Q: What does ωB97M-V//ωB97X-D3(BJ) give for the gas-phase dissociative ionization e⁻ + NHEt → CH2=NH + CH3⁺ + 2 e⁻ (parent molecule: ethylaminyl radical) (remark: not checked against measurements)?
A: The thermochemical threshold energy at 0 K is 10.64 eV.

Q: What does CCSD(T)//ωB97X-D3(BJ) give for the O⁻ + Mo(NH₂)₂⁺ ion-pair channel of gas-phase MoO(NH₂)₂ under electron impact (remark: not checked against measurements; some of this molecule's thresholds have a large triples correction; a ground state's spin is unsure)?
A: The thermochemical threshold energy at 0 K is 12.24 eV.

Task: estimate the PBE0-D3(BJ)//ωB97X-D3(BJ) result for the gas-phase EI fragmentation pathway InF₂I + e⁻ → InFI + F⁺ + 2e⁻ (remark: not checked against measurements).
Answer: thermochemical threshold energy at 0 K 21.67 eV

Task: estimate the CCSD(T)//ωB97X-D3(BJ) result for the gas-phase dissociative ionization e⁻ + Si(vinyl)F → Si(vinyl) + F⁺ + 2 e⁻ (remark: not checked against measurements).
Answer: thermochemical threshold energy at 0 K 23.62 eV